Fe$_{2}$GeO$_{5}$ (#58) | DFT-HSE06 | theoretical band gap 2.96 eV
Zn$_{2}$GaSbN$_{4}$ (#33) | r²SCAN+rVV10 | net moment 0.00 μB/atom
HfTi (#221) | DFT-PBEsol | bulk modulus 100 GPa
Sr2RuNbO6 (P21/c) | DFT-r2SCAN | energy of formation -2.69 eV/atom
Ac$_{4}$Ni$_{4}$PtHf$_{4}$Sn$_{3}$Sb$_{2}$F$_{10}$ (#156) | DFT-HSE06 | energy of formation -2.49 eV/atom
Ni$_{2}$N (dinickel nitride) (#123) | DFT-r2SCAN | volume 9.3 Å³/atom
LiMnGa$_{2}$O$_{4}$(OH)$_{6}$ (#157) | DFT-r2SCAN | volume 10.8 Å³/atom
Ta$_{2}$NiH$_{3}$ (#9), element: Ta | DFT-r2SCAN | mean screening shift of Ta 4f7/2 0.04 eV
zinc-blende cobalt monocarbide | the learned potential PET-OMATPES, at its own relaxed structure and not DFT's | volume in a learned potential, at its own relaxed structure 9.55 Å³ per atom | formation energy in a learned potential, at its own relaxed structures 0.652 eV per atom | energy above rivals in a learned potential, at its own relaxed structures 652 meV per atom
VMn$_{2}$Co$_{3}$B$_{3}$(211) slab (#51) | DFT-r2SCAN | surface energy 3.10 J/m2
Au$_{2}$SbI (#11) | r²SCAN+rVV10 | volume 28.5 Å³/atom
Rb$_{2}$HfW$_{3}$O$_{12}$(0001) slab (#166) | r²SCAN+rVV10 | surface energy 1.39 J/m2
Ti$_{2}$MoCr (#12) | DFT-r2SCAN | volume 15.7 Å³/atom
Sb3SeS3 (P-1) | r²SCAN+rVV10 | volume 27.6 Å³/atom
Ru$_{2}$InSb$_{5}$ (#12) | r²SCAN+rVV10 | density 7.54 g/cm³ | energy above competing phases 253 meV/atom | cohesive energy 3.77 eV/atom | states at Fermi level 0.78 per eV per atom
Ni2CuSi2 (Cmcm) | DFT-r2SCAN | density 6.80 g/cm³ | energy above competing phases 81 meV/atom | cohesive energy 4.81 eV/atom | states at Fermi level 0.35 per eV per atom
MgVSiO$_{4}$(001) slab (#74) | r²SCAN+U | ionization energy 3.83 eV
defect chalcopyrite HgAl$_{2}$Se$_{4}$ (#82) | the RPA on a reaction (on r²SCAN's orbitals) | energy to give off solid Se by the RPA 0.70 eV per Se atom
C6Te2F12 (P21/c) | DFT-HSE06 | theoretical band gap 2.99 eV
Be(NO$_{3}$)F (#24) | r²SCAN+rVV10 | net moment 0.00 μB/atom
KTlBr$_{4}$ (#62) | DD-r²SCANH with spin-orbit coupling | theoretical band gap 3.95 eV
Ba2MgO3 (C2/c) | DFT-r2SCAN | net moment 0.00 μB/atom
CuAl(201) slab (#198) | DFT-PBEsol | surface energy 1.10 J/m2
WNi3Cu2 (P21/m) | DFT-r2SCAN | volume 11.5 Å³/atom